CeTi2O6 (space group P-31m) was studied in HSE12, where its electron effective mass m* equals 3.00 m_e.
SrPb₂O₂Cl₂ (space group C2/m) was studied in r2SCAN, where its electron effective mass m* equals 0.58 m_e.
Zn₆GeO₈ (space group Fm3̄m) was studied in LDA, where its electron effective mass m* equals 0.24 m_e.
ordered InAl₂.₅Ga₀.₅BP₅ (space group Cm) was studied in r2SCAN, where its electron effective mass m* equals 0.19 m_e.
Within r2SCAN, NaLiZnSe₂ (space group C2/m) is found to have an electron effective mass m* of 0.21 m_e.
Ca₃Bi₃As₂PSe₃ (space group Cm) was studied in r2SCAN, where its electron effective mass m* equals 1.13 m_e.
Within PBEsol, Sr6Se2TeS3 (space group Cm) (remark: doubtful: it relaxed to a cell whose proportions differ from the given one's by over 8%) is found to have an electron effective mass m* of 0.38 m_e.
Within r2SCAN, ordered K₂AgAuSe₀.₅S₁.₅ (space group Imm2) is found to have an electron effective mass m* of 0.29 m_e.
Within LDA, Ac2SiBr2 (space group P-3m1) is found to have an electron effective mass m* of 0.26 m_e.
Within r2SCAN, In₃WO₃F₃ (space group R3) is found to have an electron effective mass m* of 0.57 m_e.
Within vdW-DF3-opt2, HfS2Cl2 (space group C2/m) (remark: doubtful) is found to have an electron effective mass m* of 2.28 m_e.
ZrF4 (space group Ccce) was studied in rVV10 (remark: doubtful), where its electron effective mass m* equals 3.58 m_e.
ordered WSe₀.₅S₀.₂₅Te₁.₂₅ (space group Cm) was studied in rev-vdW-DF2, where its electron effective mass m* equals 0.47 m_e.
Within HSE03, a sheet of HfPtS3Se (space group Pm) (1 layer) is found to have an electron effective mass m* of 0.37 m_e.
Within PBEsol, Ba2Cd2SeS3O16 (space group P1) is found to have an electron effective mass m* of 0.70 m_e.
Within mBJ, ordered NaLiMg₀.₅Zn₀.₅Te₂ (space group Cm) is found to have an electron effective mass m* of 0.26 m_e.
Within HISS, Sc₂Ge₂Se₅ (space group Cm) (remark: doubtful) is found to have an electron effective mass m* of 0.62 m_e.
ordered Sr₀.₅Ca₀.₅Co₂GaB (space group C2) was studied in HSE06 (remark: doubtful), where its electron effective mass m* equals 0.35 m_e.
Within r2SCAN, ordered Zn₀.₇₅Cd₀.₂₅SiAs₂ (space group C2) is found to have an electron effective mass m* of 0.15 m_e.
Within r2SCAN+D4, ordered In₀.₂Ga₀.₆Al₀.₂P (space group Cm) (remark: doubtful) is found to have an electron effective mass m* of 0.38 m_e.
Within PBEsol, K₄Ag₃AuZr₂S₈ (space group C2) is found to have an electron effective mass m* of 0.36 m_e.
Within rVV10, a sheet of Pt2SSe2Te (space group P21) (3 layers) is found to have an electron effective mass m* of 0.69 m_e.
Cd₆Te₅Se (space group Cm) was studied in LDA, where its electron effective mass m* equals 0.04 m_e.
CdInSbSe (space group R3m) was studied in TASK, where its electron effective mass m* equals 0.08 m_e.
CaMgP2Te5Se (space group P1) was studied in rev-vdW-DF2, where its electron effective mass m* equals 0.66 m_e.
Within r2SCAN, LaBiO3 (space group Pnma) (remark: doubtful) is found to have an electron effective mass m* of 0.98 m_e.
A sheet of BiSbSeTe₂ (space group R3̄m) (3 layers) was studied in rVV10 (remark: doubtful: the gap is so narrow that the bands may be inverted), where its electron effective mass m* equals 0.08 m_e.
CsNaHgTe2 (space group I-4m2) was studied in PBEsol, where its electron effective mass m* equals 0.08 m_e.
Within r2SCAN, ordered In₀.₄Al₀.₆As (space group Cm) is found to have an electron effective mass m* of 0.09 m_e.
Within PBEsol, Ca₄CuAg₃Te₄F₄ (space group I4̄2m) is found to have an electron effective mass m* of 0.22 m_e.
Within HSE03, a sheet of ordered Hf₀.₅Zr₀.₅SSe (space group C2/m) (1 layer) is found to have an electron effective mass m* of 0.47 m_e.
Mg2Ga4SnGeN8 (space group Amm2) was studied in PBEsol+D3, where its electron effective mass m* equals 0.15 m_e.